HSE06 at r2SCAN's lattice gives N replacing O complexed with N replacing O in cubic Sc$_2$O$_3$ (space group Ia$\bar{3}$, #206) (q = +2, point group C2) a N–N bond length at the defect of 1.260 Å.